Computed values

An isolated sheet of hexagonal BN [P-6m2] (1-layer slab) was studied in rev-vdW-DF2, where its IP equals 5.98 eV.

triclinic gallium aluminum arsenide (GaAlAs$_{2}$) [P1] was studied in DFT-PBE, where its calculated widest band gap in the vicinity of the Fermi level equals 0.931 eV and its calculated energy separation between the highest filled and lowest empty states equals 0.931 eV.

Within DFT-PBE, the (110) surface of Fe2NiNO [I4mm] (5.9 Å film) is found to have a net spin moment of 1.30 μB per atom.

The (11-20) surface of CdZn3O4 [P3m1] (8.4 Å film) was studied in DFT-PBE, where its average nearest-neighbor distance ⟨d$_{NN}$⟩ equals 1.972 Å, its film thickness measured between the outermost atomic centers equals 7.343 Å and its smallest interatomic separation equals 1.872 Å.